Calculated properties

[HSE06 hybrid DFT] RbCu2ZrCl8 (P-1): calculated energy band gap = 1.06 eV
[r2SCAN+U] Cr2SnTeO8 (Cmmm): Weiss temperature θW = -27 K
[r2SCAN+rVV10] UTlK₂Se₄ (P2/m): electron effective mass along b = 3.5 m0, electron effective mass along c = 42 m0
[r2SCAN+rVV10] GaRhBa (P4/nmm): Ba 5p orbital occupancy per atom = 5.9, band center ε_5p − EF of occupied Ba states = -13.91 eV, Rh 4d orbital occupancy per atom = 8.5, band center ε_4d − EF of occupied Rh states = -2.36 eV, Ga 4s orbital occupancy per atom = 1.4, band center ε_4s − EF of occupied Ga states = -6.27 eV
[r2SCAN meta-GGA] BiSc₄S₂ (Cmcm): energy width ΔE of the hyperbolic window = 0.00 eV, average interband dielectric loss factor ε″ over the 800–2500 nm band = 33
[r2SCAN+rVV10] Cr₂Se₂BrCl (Pmm2): in-plane conduction-band effective mass = 0.41 m0, me* (DOS) = 2.1 m0, Nc at 300 K = 7.9e+19 cm^-3, ΔE to next CB (same spin) = 0.01 eV, separation between the spin-up and spin-down conduction band minima = 1.42 eV, hole effective mass mp* = 0.40 m0
[HSE06 hybrid DFT] ULiO₃ (R3c): highest U on-site moment magnitude within atom-centered spheres = 0.90 Bohr magnetons
[r2SCAN meta-GGA] ThB₁₂ (Fm3̄m): mean Th Bader volume = 16.9 Å^3, mean B Bader volume = 7.7 Å^3